DFT results

Task: estimate the r2SCAN+rVV10 result for polar orthorhombic (Pca21) ZrO2 with Ni on 6.25% of the cation sites and compensating vacancies on 3.12% of the O sites (stress-free, one quasi-random Zr30Ni2O62 cell).
Answer: Z*(Ni), mean 2.19 e, Z*(Zr), mean 5.33 e and Z*(O), mean -2.65 e

Q: What does r2SCAN+rVV10 give for the P21/c monoclinic phase of HfO2 with Ni dopants at 6.25% of cation sites and charge-neutralizing O vacancies at 3.12% of sites (zero stress, one Hf30Ni2O62 special quasirandom structure (SQS))?
A: The Z*(Ni), mean is 2.08 e, the Z*(Hf), mean is 5.09 e and the Z*(O), mean is -2.53 e.

Q: What does r2SCAN+rVV10 give for the P21/c monoclinic phase of ZrO2 with Ni dopants at 9.38% of cation sites and charge-neutralizing O vacancies at 4.69% of sites (zero stress, one Zr29Ni3O61 special quasirandom structure (SQS))?
A: The Z*(Ni), mean is 2.18 e, the Z*(Zr), mean is 5.22 e and the Z*(O), mean is -2.59 e.